Ga3PTe3 (Cm, no. 8), hole-type charge carriers by r²SCAN+SOC (remark: The undoped crystal's own electrons and holes change the coefficient by 10 μV/K or more up to 10¹⁹ per cm³ at 300 K, up to 10²⁰ at 600 K and up to 10²⁰ at 900 K, and the second set's often at heavier doping and lower temperature too. Those values, of which some even have their sign reversed, hang on the gap, and on giving electrons and holes the same relaxation time. r2SCAN usually makes a gap too narrow. HSE06 gives these bands a gap of 0.38 eV) -> maximum PF/τ at room temperature 7.9 ×10¹⁰ W/(m K² s), maximum PF/τ at 600 K 19 ×10¹⁰ W/(m K² s), maximum PF/τ at 900 K 24 ×10¹⁰ W/(m K² s)
BaAs2O6 (C2/c), holes by HSE06+SOC -> maximum PF/τ at room temperature 9.3 ×10¹⁰ W/(m K² s), maximum PF/τ at 600 K 17 ×10¹⁰ W/(m K² s), maximum PF/τ at 900 K 21 ×10¹⁰ W/(m K² s)